formula	space group	system	functional	remark	result
HfO₂	Pca2₁	complex formed by substitutional Ti on the Hf site and substitutional Sr on the Hf site (Ti_{Hf}–Sr_{Hf}), lowest-energy structure taken separately for each charge	HSE06 hybrid DFT	the pair may not be bound; the supercell may bias an open shell's anisotropy; not checked against measurements	lowest principal value of the elastic dipole (positive if it expands the crystal) (charge -3, Fermi level at the valence band top) 14.5 eV; middle principal value of the elastic dipole (positive if it expands the crystal) (charge -3, Fermi level at the valence band top) 20.6 eV; highest principal value of the elastic dipole (positive if it expands the crystal) (charge -3, Fermi level at the valence band top) 29.6 eV
θ-Al2O3	C2/m	Hf on Al's site next to a vacancy of O, in its lowest form at each charge	DD-r2SCAN	the supercell may bias an open shell's anisotropy; not checked against measurements	lowest principal value of the elastic dipole (positive if it expands the crystal) (charge 0) 6.0 eV; middle principal value of the elastic dipole (positive if it expands the crystal) (charge 0) 8.0 eV; highest principal value of the elastic dipole (positive if it expands the crystal) (charge 0) 14.4 eV
4H-SiC	P6₃mc	complex formed by a C vacancy and substitutional Sc on the Si site (V_{C}–Sc_{Si}), lowest-energy structure taken separately for each charge	r2SCAN meta-GGA	not checked against measurements	lowest principal value of the elastic dipole (positive if it expands the crystal) (charge +1, Fermi level at the valence band top) 0.7 eV; middle principal value of the elastic dipole (positive if it expands the crystal) (charge +1, Fermi level at the valence band top) 8.0 eV; highest principal value of the elastic dipole (positive if it expands the crystal) (charge +1, Fermi level at the valence band top) 13.3 eV
wurtzite AlN	P6₃mc	complex formed by the N self-interstitial and substitutional S on the N site (Nᵢ–S_{N}), lowest-energy structure taken separately for each charge	HSE06 hybrid DFT	not checked against measurements	lowest principal value of the elastic dipole (positive if it expands the crystal) (charge 0) 21.2 eV; middle principal value of the elastic dipole (positive if it expands the crystal) (charge 0) 21.6 eV; highest principal value of the elastic dipole (positive if it expands the crystal) (charge 0) 32.0 eV